First-principles data

r2SCAN run on CuNi₂W (space group P4/mmm) finished: ρλ product along the least favorable axis = 10.3 ×10⁻¹⁶ Ω m²
r2SCAN run on MgPt2Ga (space group I4/mmm) finished: ρλ product along the least favorable axis = 20.1 ×10⁻¹⁶ Ω m²
r2SCAN run on Ta2NiIr (space group P4/mmm) finished: ρλ product along the least favorable axis = 7.72 ×10⁻¹⁶ Ω m²
r2SCAN run on BaGa₂Pt₅ (space group Immm) finished: ρλ product along the least favorable axis = 24.9 ×10⁻¹⁶ Ω m²
r2SCAN run on AlC₂SnTi₄ (space group P6̄m2) finished: ρλ product along the least favorable axis = 31.7 ×10⁻¹⁶ Ω m²
r2SCAN run on BRu (space group I4₁md) finished: ρλ product along the least favorable axis = 10.2 ×10⁻¹⁶ Ω m²
r2SCAN run on AgIn₃La₂Zn₄ (space group P4̄m2) finished: ρλ product along the least favorable axis = 23.5 ×10⁻¹⁶ Ω m²
r2SCAN run on BaCuGe (space group Pnma) finished: ρλ product along the least favorable axis = 160 ×10⁻¹⁶ Ω m²
r2SCAN run on In₅NbZr₆ (space group Cmmm) finished: ρλ product along the least favorable axis = 32.3 ×10⁻¹⁶ Ω m²
r2SCAN run on TiNbSb (space group I4/mmm) finished: ρλ product along the least favorable axis = 43.2 ×10⁻¹⁶ Ω m²
r2SCAN run on Y2PtAu3Ga4 (space group P-4m2) finished: ρλ product along the least favorable axis = 18.3 ×10⁻¹⁶ Ω m²
r2SCAN run on Ga₃InZn (space group I4mm) finished: ρλ product along the least favorable axis = 16.0 ×10⁻¹⁶ Ω m²